Computed values

Crystal; Symmetry; Case; Functional; Calculated band gap [eV]
In2GaNSb2; P3m1, trigonal; -; HSEsol; 0.00
Ta3SbO10; Pm, monoclinic; -; PBEsol; 1.07
pyrophanite (MnTiO3); -; -; HSE06; 3.38
Sr2Sn2As3Cl3; Cm, monoclinic; (100) biaxial strain, ε = -1.5%; rev-vdW-DF2; 0.00
Mg6CuSn; Amm2, orthorhombic; (001) biaxial strain, ε = +3%; PBE; 0.00
AlScTa2O8; P2, monoclinic; at 4 GPa; revPBE; 3.71
Ba3ZrTi2O9; Amm2; +1% biaxial strain in the (001) plane; HSE06+D3(BJ)-ATM; 3.59
Ge3Si5; Amm2; -; PBEsol0; 1.61